DFT results

Compound, System, Functional, In 5s character of the orbital vacated on vertical ionization [%], Cl 3p character of the orbital vacated on vertical ionization [%], In 5p character of the orbital vacated on vertical ionization [%], N 2p character of the orbital vacated on vertical ionization [%], Root-mean-square radius of the orbital emptied on vertical ionisation [angstrom]
gaseous InCl(NEtMe), name: chloro(ethylmethylamido)indium, ωB97M-V//ωB97X-D3(BJ), 45, 26, 13, 8, 2.2